Computed values

formula & symmetry & theory & DOS within ~0.2 eV of E$_{F}$ [states/eV per atom] \\
\hline
ZrTiSe$_{2}$Te$_{2}$ & P3m1 & r2SCAN+rVV10 & 0.275 \\